DFT results

Compound & System & Method & Remark & Adsorption energy prior to reaction, negative for binding [eV] & Overall reaction energy, from separated reactants to separated products [eV] & Reaction energy ΔE, separated reactants → adsorbed products (before desorption) [eV] & Desorption energy E$_{des}$ (gaseous product) [eV] \\
\hline
Si(001)-(2×1):Cl & reaction H(g) + Cl* → HCl(g) (abstraction by a radical) at a surface Ge atom next to Si, in-plane supercell area 2.36 nm² & RPBE//r2SCAN+rVV10 & not checked against measurements & 0.07 & -1.25 & -1.18 & -0.06 \\